Calculated properties

compound, symmetry, method, average DOS within approximately ±0.2 eV of the Fermi level [states/eV per atom]
Sc5PtIn4, P4/mmm, SG4, 0.861